With r2SCAN+rVV10 with HSE06 band edges, we obtain for a Mn dopant on a Cd site in CdHgTe2 (Pmn21, orthorhombic) a number of unpaired electrons (q = 0) of 5.